Computed values

formula; symmetry; system; functional; remark; result
tetragonal YNbO4; I41/a; -1% biaxial strain in the (001) plane; mBJ; doubtful; hole eff. mass (directional harmonic avg.) 2.381 m₀
HfNbZn6; #123; -; r²SCAN+rVV10; -; E_f -0.2 eV atom⁻¹
Mg2Mo4NiRh5; I4/mmm; +1% biaxial strain in the (001) plane; DFT (PBEsol); -; "N(E) within ~0.4 eV of E_F 0.692 states/eV per atom; direction-averaged in-plane stress σ_ip (positive for tension) 3.389 GPa"
dimanganese nitride; #58; ε_biax = +2% in the (001) plane, all other strains zero; hybrid DFT (HSE06); -; calculated bandgap 0.0 eV
Pb2CaNSb; #123; -; DFT (r2SCAN); -; N(E) within ~0.2 eV of E_F 0.344 states/eV per atom
BaGe3Te4; Pm; +1.5% biaxial strain in the (100) plane; DFT (LDA); -; hole eff. mass (directional harmonic avg.) 0.660 m₀
D022 Pd3In; -; -; DFT (r2SCAN); -; compression modulus 161 GPa
TiFeSi2; #225; -; DFT (r2SCAN); doubtful: the cell is unstable against strain in DFT; "elastic constant C11 152.8 GPa; elastic constant C12 145.6 GPa; elastic constant C44 -39.51 GPa"
KAgHgS2; #12; (010)-plane biaxial strain: +3%; mBJ; -; electron effective mass 0.41 m₀
titanium dioxide(B); -; +0.5% strain applied along the [100] axis; CHGNet 0.3.0 (machine-learned potential); -; "energy relative to the unstrained structure 0.156 meV atom⁻¹; uniaxial stress (tension positive) 0.795 GPa"
Y2Sb; #129; -; DFT (PBEsol); -; cell volume per atom 27 Å³ per atom
AgCuPS4; #82; (001)-plane biaxial strain: +1.5%; SCAN+rVV10; doubtful: the average over energy may be far from the value at the Fermi level itself, and can even change the other way; N(E) within ~0.2 eV of E_F 0.607 states/eV per atom
NbIrCuAl; #131; -; DFT (r2SCAN); -; "lattice parameter a 4.495 angstrom; unit-cell parameter c 5.817 angstrom; calculated density 10.61 g cm⁻³; average distance from each atom to its closest neighbor 2.677 angstrom"
Zr2N2Te; #164; -; DFT (LDA); doubtful: it includes the strain energy of another functional's geometry; total energy with respect to the P63/mmc structure 4.16 meV atom⁻¹
CuNbO3; P21/c; +1% biaxial strain in the (001) plane; hybrid DFT (HSE06); -; "onset energy of strong light absorption (abs. coeff. 10/μm) 2.276 eV; spectral reflectance at 589 nm 29.52 %; 589 nm refractive index 3.375; imaginary refractive index (589 nm) 0.111; 193 nm refractive index 2.608; imaginary refractive index (193 nm) 1.205"
AgCu7O4; #12; -; DFT (PBEsol); -; electron effective mass 0.86 m₀
ordered Mg0.4Cd0.2Zn0.4O; #119; -; DFT (PBEsol); -; calculated lowest direct bandgap 1.052 eV
ordered Hg0.4Zn0.6Se0.4S0.2Te0.4; #1; P1-type order, 59% pairs of dissimilar atoms; Stillinger-Weber (force field); -; compression modulus 65 GPa
Li2HgSiSe4; #40; -; DFT (r2SCAN); -; energy relative to the ordered I-42m structure 5.625 meV atom⁻¹
LuMn6Se8; #225; -; PBEsol+DMFT; not the ground state; "largest paramagnetic-state d-shell local moment at long times 4.253 μB; maximum short-time (τ = 0) d-shell moment 4.318 μB"
manganese disulfide; #136; -; PBEsol+DMFT; -; "largest paramagnetic-state d-shell local moment at long times 2.846 μB; maximum short-time (τ = 0) d-shell moment 3.151 μB"
CoFe7B4; #38; P = 9 GPa; DFT (PBEsol); -; net magnetization 0.9 μ_B/atom
C18H10F6; #2; P = 6 GPa; DD-PBE0; -; calculated lowest direct bandgap 1.817 eV
TiNbNi2Al4; #25; -; DFT (r2SCAN); -; N(E) within ~0.2 eV of E_F 0.604 states/eV per atom
ReAl; Pm-3m; -; OFR2; -; "N(E) within ~0.2 eV of E_F 1.033 states/eV per atom; Fermi velocity averaged over the Fermi surface 5.669 10⁵ m/s"
Pt5SnSb; #123; P = 12 GPa; DFT (LDA); -; N(E) within ~0.2 eV of E_F 0.413 states/eV per atom
Zr6C2N; #162; -; DFT (r2SCAN); -; E_f -0.9 eV atom⁻¹
SrB2PbS6; #148; -; LAK; doubtful; hole eff. mass (directional harmonic avg.) 0.956 m₀
Au3Ni5; I-4m2; -; HSE12s; doubtful: the cell isn't fully relaxed; "N(E) within ~0.2 eV of E_F 0.294 states/eV per atom; spin polarization near the Fermi level -13.86 %; maximum spin magnetic moment on a single atom 1.027 μB"
ordered Zn0.5Hg0.5S0.25Te0.75; #160; -; DFT (PBEsol); -; E_f -0.3 eV atom⁻¹
Pb4MgS3Se2; #107; +1.5% shear, axes [100] and [001]; r²SCAN+rVV10; doubtful: the cells may differ in a second way, such as a distortion that only some of them made, so their differences needn't come from the stated change; electron effective mass 0.38 m₀
ordered W0.5Mo0.5Pt; #65; -; DFT (PBEsol); -; lowest optical phonon frequency at Γ (imaginary shown as negative) 62.39 cm⁻¹